First-principles data

Cu3B7O13 [F-43c] | r2SCAN+U | density: 3.64 g/cm3 | E_hull (compound itself excluded from the hull): 30 meV per atom | DOS at E_F: 0.31 per eV per atom
As2Ga2Zn [#156] | r2SCAN+rVV10 | density: 5.55 g/cm3 | E_hull (compound itself excluded from the hull): 32 meV per atom | cohesive energy: 3.09 eV/atom | DOS at E_F: 0.05 per eV per atom
CrCuPt3S5 [#2] | r2SCAN+rVV10 | density: 8.13 g/cm3 | E_hull (compound itself excluded from the hull): 57 meV per atom | cohesive energy: 4.73 eV/atom
F2Sr [#189] | r2SCAN | density: 4.78 g/cm3 | E_hull (compound itself excluded from the hull): 33 meV per atom | cohesive energy: 5.39 eV/atom; vs experiment: F2Sr (Fm-3m): density 4.24 g/cm³ (theoretical full density), cohesive energy 367.1 kcal/mol
Mo2GaB2 [Cmmm] | r2SCAN | density: 8.50 g/cm3 | cohesive energy: 5.61 eV/atom | DOS at E_F: 0.444 per eV per atom
GaMnNi [#107] | r2SCAN | density: 7.78 g/cm3 | E_hull (compound itself excluded from the hull): 98 meV per atom | cohesive energy: 3.84 eV/atom | DOS at E_F: 0.28 per eV per atom
double perovskite Ba2CaIrO6 | r2SCAN+rVV10 | density: 6.91 g/cm3 | cohesive energy: 5.59 eV/atom
Sb3Sr3Y [#161], without spin polarization | r2SCAN | density: 5.06 g/cm3 | cohesive energy: 3.77 eV/atom
Ga2Se2Te [#9] | r2SCAN+rVV10 | density: 5.23 g/cm3 | cohesive energy: 3.37 eV/atom
Ca2MgO3 [Pmn21] | r2SCAN | density: 3.23 g/cm3 | E_hull (compound itself excluded from the hull): 52 meV per atom | cohesive energy: 5.48 eV/atom
CaSe3Zr [#63] | r2SCAN | density: 4.94 g/cm3 | E_hull (compound itself excluded from the hull): 64 meV per atom | cohesive energy: 4.88 eV/atom
Fe3Ta [#63], without spin polarization | r2SCAN | density: 12.18 g/cm3 | cohesive energy: 5.01 eV/atom | DOS at E_F: 1.972 per eV per atom
Lu2O5Zr [#2], without spin polarization | r2SCAN | density: 8.25 g/cm3 | cohesive energy: 7.36 eV/atom
Sr2NiSi [R3m] | r2SCAN+rVV10 | density: 3.62 g/cm3 | E_hull (compound itself excluded from the hull): 61 meV per atom | cohesive energy: 3.76 eV/atom | DOS at E_F: 0.93 per eV per atom
FeMoSr [#129] | r2SCAN | density: 5.04 g/cm3 | E_hull (compound itself excluded from the hull): 460 meV per atom | cohesive energy: 3.57 eV/atom | DOS at E_F: 0.75 per eV per atom
Al12Be2Na2Ni7O36Sc [#143] | r2SCAN | density: 4.32 g/cm3 | E_hull (compound itself excluded from the hull): 52 meV per atom | cohesive energy: 5.60 eV/atom
ZrSe2 [R-3m] | r2SCAN+rVV10 | density: 5.23 g/cm3 | cohesive energy: 5.35 eV/atom; vs experiment: ZrSe2 (P-3m1): cohesive energy 5.09 eV per atom (heats of formation); ZrSe2 (hexagonal, P-3m1): density 5.48 g/cm³
Ti2NbAl2 [Cmmm] | r2SCAN | density: 4.87 g/cm3 | E_hull (compound itself excluded from the hull): 70 meV per atom | cohesive energy: 4.93 eV/atom | DOS at E_F: 0.66 per eV per atom
Au3BaGaS4 [#7] | r2SCAN | density: 6.72 g/cm3 | E_hull (compound itself excluded from the hull): 21 meV per atom | cohesive energy: 3.86 eV/atom
FeHf2Nb [#44] | r2SCAN | density: 11.34 g/cm3 | E_hull (compound itself excluded from the hull): 55 meV per atom | cohesive energy: 6.00 eV/atom | DOS at E_F: 0.69 per eV per atom
GeIn8Te14 [#17] | r2SCAN+rVV10 | density: 5.63 g/cm3 | cohesive energy: 2.97 eV/atom
Se5Ta2 [#11] | r2SCAN+rVV10 | density: 8.13 g/cm3 | E_hull (compound itself excluded from the hull): 42 meV per atom | cohesive energy: 5.11 eV/atom | DOS at E_F: 0.24 per eV per atom
O2Zn3 [#115] | r2SCAN | density: 6.11 g/cm3 | cohesive energy: 3.27 eV/atom | DOS at E_F: 0.074 per eV per atom
B2 OSr | r2SCAN | density: 5.76 g/cm3 | E_hull (compound itself excluded from the hull): 381 meV per atom | cohesive energy: 4.91 eV/atom; vs experiment: OSr (Fm-3m): cohesive energy 240 kcal/mol; OSr (cubic, Fm-3m): density 5.1 g/cm³ (298 K)
Mg3SiPN5 [P21/c] | r2SCAN+rVV10 | density: 3.13 g/cm3 | E_hull (compound itself excluded from the hull): 30 meV per atom | cohesive energy: 5.02 eV/atom
GeHfIn2Te6 [#11] | r2SCAN | density: 6.37 g/cm3 | E_hull (compound itself excluded from the hull): 48 meV per atom | cohesive energy: 3.36 eV/atom | DOS at E_F: 0.15 per eV per atom
hexagonal BiO4P [#152] | r2SCAN | density: 5.51 g/cm3 | E_hull (compound itself excluded from the hull): 10 meV per atom | cohesive energy: 4.92 eV/atom; vs experiment: density 5.534 g/cm³ (ximengite, X-ray)
HfV [R-3m] | r2SCAN | density: 10.62 g/cm3 | cohesive energy: 5.49 eV/atom | DOS at E_F: 1.193 per eV per atom
Ni2WO5 [P-1] | r2SCAN+U | density: 7.53 g/cm3 | E_hull (compound itself excluded from the hull): 47 meV per atom
IrNbO7Ta [#33] | r2SCAN+rVV10 | density: 8.34 g/cm3 | E_hull (compound itself excluded from the hull): 89 meV per atom | cohesive energy: 6.59 eV/atom
AlFe3HfNb [#160] | PBEsol | density: 9.43 g/cm3 | E_hull (compound itself excluded from the hull): 45 meV per atom | DOS at E_F: 0.67 per eV per atom
S6SnZr2 [#194] | r2SCAN+rVV10 | density: 3.88 g/cm3 | E_hull (compound itself excluded from the hull): 117 meV per atom | cohesive energy: 5.02 eV/atom